DFT results

At the TASK level, substitutional N on an O site near the amorphous HfO₂/amorphous In₂O₃ interface (z = 0.6 Å into amorphous In₂O₃, with z = 0 at interface 1) (remark: one site in one model; the glass itself may hold the carrier; includes a wider rearrangement of the stack; a lower state of another sort isn't counted; the same calculation in HSE06 missed its lab check) shows a (+5/+2) charge transition level above the a-In₂O₃ VBM of 1.42 eV.